BaEuGa4O8 [Imm2] was studied in DFT-r2SCAN, where its per-atom electron population of the occupied Ba(5p) states equals 5.9, its occupied Ba 5p band center relative to the Fermi level equals -14.64 eV, its per-atom electron population of the occupied Eu(5d) states equals 0.8, its occupied Eu 5d band center relative to the Fermi level equals -6.22 eV, its per-atom electron population of the occupied Eu(4f) states equals 6.6 and its occupied Eu 4f band center relative to the Fermi level equals -0.15 eV.
Mg2Ag2In [C2/c] was studied in DFT-r2SCAN, where its per-atom electron population of the occupied Ag(4d) states equals 9.8, its occupied Ag 4d band center relative to the Fermi level equals -5.32 eV, its per-atom electron population of the occupied In(5s) states equals 1.5, its occupied In 5s band center relative to the Fermi level equals -5.97 eV, its per-atom electron population of the occupied In(5p) states equals 3.4 and its occupied In 5p band center relative to the Fermi level equals -2.81 eV.
C29H35NO6 [P1] was studied in r2SCAN+rVV10, where its per-atom electron population of the occupied C(2p) states equals 2.8, its occupied C 2p band centre relative to the VBM equals -4.83 eV, its per-atom electron population of the occupied H(1s) states equals 0.7, its occupied H 1s band centre relative to the VBM equals -5.17 eV, its per-atom electron population of the occupied O(2p) states equals 4.4 and its occupied O 2p band centre relative to the VBM equals -4.10 eV.
PrPdSn [Pnma] was studied in DFT-r2SCAN, where its per-atom electron population of the occupied Sn(5p) states equals 2.9 and its occupied Sn 5p band center relative to the Fermi level equals -2.25 eV.
Li13Cd3 [Amm2] was studied in DFT-r2SCAN, where its per-atom electron population of the occupied Cd(4d) states equals 10 and its occupied Cd 4d band center relative to the Fermi level equals -8.91 eV.
TiNb6Pt [Amm2] was studied in DFT-r2SCAN, where its per-atom electron population of the occupied Ti(3d) states equals 2.8, its occupied Ti 3d band center relative to the Fermi level equals -1.38 eV, its per-atom electron population of the occupied Nb(4d) states equals 4.3, its occupied Nb 4d band center relative to the Fermi level equals -1.78 eV, its per-atom electron population of the occupied Pt(5d) states equals 8.7 and its occupied Pt 5d band center relative to the Fermi level equals -4.22 eV.
Within DFT-r2SCAN, Hf10Ga6N [P-31m] is found to have a per-atom electron population of the occupied N(2p) states of 4.1 and an occupied N 2p band center relative to the Fermi level of -4.89 eV.
CsAg(NO3)2 [C2/m] was studied in DFT-r2SCAN, where its per-atom electron population of the occupied Cs(5p) states equals 6.0, its occupied Cs 5p band centre relative to the VBM equals -6.46 eV, its per-atom electron population of the occupied Ag(4d) states equals 9.9, its occupied Ag 4d band centre relative to the VBM equals -1.23 eV, its per-atom electron population of the occupied N(2p) states equals 1.8 and its occupied N 2p band centre relative to the VBM equals -8.30 eV.